Simulation summary

platinum / linear response in r2SCAN / λep (r2SCAN) 0.61; vs measured: electron–phonon coupling constant = 0.6 (empirical, from tunnelling, Tc and specific heat)